When gallium at the nickel position in nickel disilicide (#225) is calculated with DFT-PBEsol (remark: not checked against measurements), the ΔEf at a hydrostatic volume change ΔV/V0 = -1.5% is 210 meV, the ΔEf at a hydrostatic volume change ΔV/V0 = +1.5% is -206 meV, the formation energy relative to the unstrained crystal at -2% biaxial strain in the (001) plane is 194 meV, the formation energy relative to the unstrained crystal at +2% biaxial strain in the (001) plane is -52 meV, the formation energy relative to the unstrained crystal at -1% strain under [100] uniaxial stress is 36 meV and the formation energy relative to the unstrained crystal at +1% strain under [100] uniaxial stress is -15 meV. When the band of the symmetric C-H stretch of CH3 bonded to C (one mode per cell) at the reacting site after the step O-H* + Si(nPr)Cl3 → O-Si(nPr)Cl2* + HCl on SiO2 (amorphous, surface OH: 4.1 nm⁻²) (1.5 nm² surface cell) is calculated with DFT-PBEsol (remark: not checked against measurements; one small patch, and a learned potential made the glass; the product may have lower forms; rough, from few k-points), the in-plane IR intensity per cell (x + y) is 14 km/mol. We ran DFT-HSE06 on a vacancy of O next to a vacancy of Zn in InGaZnO4 (P2/m) (with its cations ordered, in its lowest form at each charge) (remark: not checked against measurements) and found that its formation enthalpy change ΔHf of the defect (q = +2, EF = E_VBM) at -1.5% hydrostatic volumetric strain is 42 meV, its formation enthalpy change ΔHf of the defect (q = +2, EF = E_VBM) at +1.5% hydrostatic volumetric strain is -71 meV, its ΔE_form (-2% biaxial strain, (001) plane, q = +2, EF at VBM) is 62 meV, its ΔE_form (+2% biaxial strain, (001) plane, q = +2, EF at VBM) is -163 meV, its change in defect formation energy at -1% strain under uniaxial stress along [100], charge state +2, Fermi level at the VBM is 81 meV and its change in defect formation energy at +1% strain under uniaxial stress along [100], charge state +2, Fermi level at the VBM is -92 meV. We ran r2SCAN+rVV10 on hexagonal Al0.67Sc0.33N (layered, basal planes fixed flat) with site occupancies of 4.17% Ti (cation) and 4.17% C (anion) (zero pressure, one Al30Sc16Ti2C2N46 SQS) (remark: not checked against measurements) and found that its a lattice parameter is 3.439 Å and its lattice constant c is 4.302 Å. We ran harmonic transition-state theory on rev-vdW-DF2 on COH* → OH* + C* on Al/Sc-terminated Al3Sc(111) (remark: this method missed its lab check on barriers; an adsorbed atom has sunk below the surface; no saddle, as the path falls straight to the products) and found that its lg(k_rev/s⁻¹) at 300 °C, site-normalised, unit coverages is -11.5. When the gas-phase silylation reaction SiBr4 + Si2H6 → SiH3SiBr3 + SiH3Br is calculated with PBE0-D3(BJ)//ωB97X-D3(BJ) (remark: not checked against measurements), the enthalpy of reaction at 298 K is -12.8 kJ/mol. When the asymmetric 48.9° grain boundary (1 -4 0)/(-10 -2 7) (Σ51) in bcc W is calculated with LAK + Landauer transport (remark: the same calculation in r2SCAN missed its lab check), the areal resistance is 2.00 fΩ m², the mean electron reflectance with the (1 -4 0) grain as the incident side is 61.3 %, the mean electron reflectance with the (-10 -2 7) grain as the incident side is 58.1 % and the area-normalized Landauer conductance is 0.2989 ×10¹⁵ S/m². When Lu3 Pd4 (#148) (r²SCAN geometry) is calculated with LAK + Boltzmann transport with a constant mean free path (remark: not checked against measurements), the transverse orbital magnetoresistance ratio averaged over three axes for field times mean free path of 100 T nm is 2.5 %, the transverse orbital magnetoresistance ratio averaged over three axes for field times mean free path of 1000 T nm is 54 %, the longitudinal orbital MR (three-axis average, field × mean free path = 100 T nm) is 1.2 % and the longitudinal orbital MR (three-axis average, field × mean free path = 1000 T nm) is 25 %. We ran PBE0-D3(BJ) on r2SCAN+rVV10 geometries on the reaction Si-N + HF → Si-F + H-N of one molecule with one Si-N bond in amorphous phase of Si3N4 (single reaction site picked for a low TS: breaking bond 1.63 Å, first shell of attacked Si 4 N, first shell of leaving N 2 Si, angle at leaving atom 113°) (remark: the same calculation in r2SCAN+rVV10 missed its lab check on reaction energies; a learned potential made the glass; the molecule splits at another bond first; the attacked bond doesn't fully break) and found that its energy of reaction from the separated gas molecule and glass, negative when energetically favored is -1.01 eV. When tin at the phosphorus position in cubic aluminum phosphide (defects of charge -1 at 1×10²⁰ cm⁻³, 300 K, single-mode relaxation time approximation, no scattering by free electrons or holes) is calculated with r2SCAN + T-matrix and Boltzmann transport (remark: this method missed its lab check on dopants that give free carriers; the defect's scattering is probably a little low), the frequency below which phonons carry 50% of the heat is 3.7 THz and the phonon MFP Λ at κ_cum/κL = 50% is 92 nm. When substitutional Ag at a top-layer Si site of the Si-terminated CoSi2(111) surface is calculated with rev-vdW-DF2 (remark: this method missed its lab check on pure metals; the thin clean slab is slightly more stable with its upper planes slid), the reaction energy ΔE for host + Ag(s) → Ag-substituted host + Si(s) is 1.34 eV and the segregation energy ΔE_seg referenced to a like site 6.1 Å beneath the surface (negative values favour this site) is -0.81 eV. We ran r2SCAN ΔSCF on a Hf atom (bonded to 5 O at 1.89 to 2.12 Å; 3.5 Å from the defect's centre; 3.4 Å into the amorphous HfO2 from the electrode's outer plane) at La on Hf's site (2.9 Å into the amorphous HfO2 from the electrode's outer plane) in a stack of sandwich of non-crystalline HfO2 between TiN(001) slabs (oxygen content raised by 5.2 atoms per nm²) (remark: atoms' shifts narrowly missed their lab check; one small model of the interface; the stack has a lower, rebuilt form; includes a wider rearrangement of the stack; atoms move off their sites; the oxide's binding energies are probably too high) and found that its Hf 4f binding energy relative to gas-phase HfF4 (solid referenced to the Fermi level, gas to the vacuum level) is -9.56 eV. When interstitial O at the coincidence interface of tetragonal MoSi2(110) with Ru(0001) (1 solute per 1.24 nm², 7:19 surface unit cell match, twist angle 4.2°, Ru strain 1.6% and 1.3%) is calculated with DFT-r2SCAN (remark: not checked against measurements; an idealized interface, with no sites tried inside the Ru; the conductor would break within itself first), the free-surface segregation energy from an interstitial site in bulk MoSi2 (negative if bound) (solute on the Ru fracture surface) is -4.44 eV. When single aluminum atom on free-standing monolayer 1H-MoS2 with O in place of both S atoms of one column (initial adsorption site, periodic layer of 81 atoms per supercell) is calculated with HSE06+rVV10 on r2SCAN+rVV10 geometries (remark: the spin state depends on the k-mesh), the ε_HOMO relative to E_vac on the atom's side is -4.64 eV and the absolute LUMO level on the vacuum scale, atom side is -4.26 eV. When the reaction MoO2Cl2 → MoO2Cl* + Cl* at a full inhibitor layer of pyrrole (bound by pyrrole → C4H4N* + ½ H2; 4.6 per nm²), less one molecule per cell, on clean molybdenum (110) surface (surface cell area 1.54 nm²) is calculated with r2SCAN+rVV10 (remark: not checked against measurements; from a constrained structure, not a true saddle; the inhibitors move aside, over an unknown barrier), the saddle-point energy relative to the isolated reactants is -2.37 eV and the activation barrier relative to the adsorbed state is 2.15 eV. When Cu on Ga's site in β-Ga2O3 (C2/m) (octahedral Ga site, neutral, 2 unpaired electrons, averaged over directions) is calculated with PBEsol (partly with r2SCAN force constants) + T-matrix and Boltzmann transport (remark: the same calculation in r2SCAN missed its lab check; leaves out scattering by the defect's spin or reorientation), the defect concentration at which κ_latt(300 K) is 10% below its defect-free value is 4.4e+20 per cm³. We ran LAK on r2SCAN geometries on an O atom (bonded to 4 Zn at 1.88 to 2.33 Å) in amorphous 1:2:1 indium-gallium-zinc oxide (quenched structure 3, no defects) (remark: such values missed their lab check; a learned potential made the glass) and found that its ¹⁷O quadrupolar coupling constant C_Q is 2.35 MHz. When free-standing pristine monolayer 1T-TiS2 is calculated with r2SCAN+rVV10, the work function is 5.98 eV. When a Ga atom (neighbours O at 1.82, 1.83 and 1.86 Å; H at 1.62 Å; nearest metal Zn at 3.09 Å; 1.39 Å from the defect) at an O vacancy holding two H (charge +2; as one H on metal and a hydroxyl; the missing O was bonded to 2 Ga and 1 Zn; nearest metals Ga at 1.4 Å, Zn at 1.9 Å, Ga at 2.3 Å, Zn at 3.6 Å and Zn at 3.6 Å) in amorphous Ga-Zn oxide (Ga:Zn = 1:5) is calculated with DFT-r2SCAN (remark: such values missed their lab check; a learned potential made the glass; includes a lasting rearrangement of the glass), the NQCC C_Q for Ga-71 is 7.3 MHz and the EFG asymmetry parameter η is 0.07. When the gas-phase dissociative ionization e⁻ + AsH(vinyl) → AsH⁺ + C2H3 + 2 e⁻ is calculated with ωB97M-V//ωB97X-D3(BJ) (remark: not checked against measurements), the minimum energy thermochemically required for the reaction at 0 K is 12.45 eV. We ran RPBE//rev-vdW-DF2 on atomic O on CO-precovered Ru(0001) (5.9 CO/nm²) (supercell area of 1.02 nm²) (remark: the same calculation in rev-vdW-DF2 missed its lab check on clean surfaces) and found that its energy of formation from H2O(g) and H2(g) is 0.03 eV and its change in E_ads with respect to the pristine surface (positive = less strongly bound) is 0.21 eV. When rupture of the Si–O linkage of Si(OH)3-OSiH3 (a molecular model of SiO2) on attack by HF together with HCl in water (1 M pre-complexed etchant, +3 explicit H2O, associative route, alternative to the lowest route found) is calculated with DLPNO-CCSD(T)/CBS//B3LYP-D4 plus ωB97M-V/SMD solvation (remark: this method missed its lab check), the ΔG‡ at 25 °C (maximum rise in G from the reactants or any prior minimum) is 67.3 kJ/mol. When gaseous GeEt (name: ethylgermanium) is calculated with r2SCAN-D4//ωB97X-D3(BJ) (remark: not checked against measurements), the vertical ionization energy is 7.10 eV, the adiabatic ionization energy is 6.90 eV, the vertical electron affinity (VEA) is 0.98 eV, the adiabatic electron affinity EA_ad is 1.03 eV and the vertical detachment energy of the anion is 1.07 eV. When a C dangling bond (backed by three C, a C on a Si site of the top layer) with added OH near the interface of SiO2 on the polar faces of 4H-SiC (model 4) (1.1 Å into the 4H-SiC from its (0001) silicon-face interface with SiO2 (interface 1)) is calculated with DFT-HSE06 (remark: one site in one model), the total spin magnetization in charge state 0 is 0.00 μB. When erbium at the germanium position in rhombohedral germanium telluride is calculated with r2SCAN+rVV10 with HSE06 band edges (remark: a further charge may be stable; this method missed its lab check), the highest stable charge state is 1 e and the minimum stable charge q_min is 0.00 e. When a parallel-plate capacitor of wurtzite-type AlN(0001) with both Rh(110) plates grounded (thickness = 8 cation planes, misfit strain applied to the fcc Rh electrodes, abrupt interfaces and a single domain assumed) is calculated with LDA on r2SCAN+rVV10 geometries (remark: the same calculation in HSE06 missed its lab check), the conduction-band offset from the electrode Fermi level (P away from the interface) is 3.14 eV, the conduction-band offset from the electrode Fermi level (P toward the interface) is 2.19 eV, the EF − EV at the interface that the polarisation points away from is 1.15 eV and the p-type Schottky barrier with polarisation pointing towards the interface is 2.10 eV. We ran ωB97M-V/C-PCM//B3LYP-D4 on the hydrolytic cleavage of the Si–H bond in SiHF2-H in liquid water (neat H₂O, associative path, 3 added explicit H₂O) (remark: this method missed its lab check; the change with temperature is unreliable) and found that its log10 of the reaction rate per bond in 1/s from the Eyring equation for pure water at 80 °C is 0.5 and its log10 of the reaction rate per bond in 1/s from the Eyring equation for pure water at 160 °C is 1.4. We ran DFT-r2SCAN on a pair made of fluorine at the oxygen position and tin at the hafnium position in monoclinic hafnium oxide (#14) (charge +1, on the O site with 3 Hf at 2.04 to 2.14 Å, atom: F with 2 Hf at 2.13 to 2.16 Å, 1 Sn at 2.35 Å and 4 O at 2.50 to 2.72 Å, part of the defect) and found that its F Bader charge q (ground state) is -0.79 e. We ran DFT-r2SCAN on BaTiO3 (P4mm) (tetragonal perovskite structure, in tension along [001], other stresses relaxed) (remark: in r2SCAN the structure is unstable, or nearly so, even before it's strained; the structure may change to another form before the highest stress) and found that its lateral strain ε_lat parallel to [100] at 27.5% axial extension is -5.0 %, its lateral strain ε_lat parallel to [100] at 30% axial extension is -5.4 %, its lateral strain ε_lat parallel to [100] at 32.5% axial extension is -5.8 %, its lateral strain ε_lat parallel to [100] at 35% axial extension is -6.1 %, its lateral strain ε_lat parallel to [100] at 37.5% axial extension is -6.5 % and its lateral strain ε_lat parallel to [100] at 40% axial extension is -6.8 %. We ran B2GP-PLYP-D3(BJ)//ωB97X-D3(BJ) on gaseous InMe(acac) (name: (acetylacetonato)(methyl)indium) (remark: not checked against measurements) and found that its vertical ionization energy is 6.87 eV, its adiabatic ionization energy is 5.74 eV, its vertical electron affinity (VEA) is 0.92 eV, its adiabatic electron affinity EA_ad is 1.55 eV and its vertical detachment energy of the anion is 2.13 eV. When the titanium interstitial in indium phosphide is calculated with r2SCAN+rVV10 (remark: the spin is unsure; a lower state may be missing), the no. of unpaired electrons for defect charge +3 is 1, the no. of unpaired electrons for defect charge +2 is 2, the no. of unpaired electrons for defect charge +1 is 3, the local magnetic moment on the Ti atom in charge state +3, within its PAW sphere is 0.71 μB, the local magnetic moment on the Ti atom in charge state +2, within its PAW sphere is 1.24 μB and the local magnetic moment on the Ti atom in charge state +1, within its PAW sphere is 1.88 μB. We ran DFT-r2SCAN on the coincidence interface of Ru(0001) with Si-terminated 3C-SiC(111) (matched at 4:3 surface cells, rotated by 30°, SiC strained by 1.4% and 1.4%) (remark: an idealized interface) and found that its lowest formation energy of an interfacial Ru vacancy (against bulk Ru) is 1.96 eV and its lowest formation energy of an interfacial Ru interstitial (against bulk Ru) is 3.31 eV.